dehydrated amorphous SiO2 with strained, exposed Si sites and 1.4 free OH/nm², C atom (bonded to 3 H and C) of intact adsorbed EtSH, coverage 0.69 per nm² / r2SCAN ΔSCF on r2SCAN+rVV10 geometries (remark: not checked against measurements; one small patch, and a learned potential made the glass; the surface is metastable, as it has a lower form; at best metastable, as a reacted form is lower) / binding-energy shift of the C 1s photoelectron peak relative to C attached to 3 H and one C in gaseous ethanethiol: 0.44 eV / initial-state part of the C 1s shift (relative to C bonded to 3 H and C in gaseous EtSH): 1.30 eV / final-state (screening) part of the C 1s shift (relative to C bonded to 3 H and C in gaseous EtSH): -0.86 eV
bare α-Al2O3(0001), C atom (bonded to 3 H and Si; C-Si 1.86 Å) of intact adsorbed SiMe3(OMe), coverage 0.73 per nm² / r2SCAN ΔSCF on r2SCAN+rVV10 geometries (remark: not checked against measurements; at best metastable, as a reacted form is lower) / core-level C 1s binding-energy shift (relative to C bonded to 3 H and Si in gaseous SiMe3(OMe)): 0.36 eV / initial-state part of the C 1s shift (relative to C bonded to 3 H and Si in gaseous SiMe3(OMe)): 1.01 eV / final-state (screening) part of the C 1s shift (relative to C bonded to 3 H and Si in gaseous SiMe3(OMe)): -0.65 eV
hydroxylated monoclinic HfO2(-111), with 2.3 terminal OH and 2.3 bridging OH per nm², C atom (in C4H10Al; bonded to 2 H, C and Al; C-C 1.53 Å, C-Al 2.01 Å) of the adsorbed product of the step O-H* + AlEt3 → O-AlEt2* + C2H6, coverage 0.76 per nm² / HSE06 ΔSCF on r2SCAN+rVV10 geometries (remark: not checked against measurements; the product may have lower forms) / C 1s binding energy minus that of C with bonds to 2 H, C and Al in triethylaluminium vapour: -0.76 eV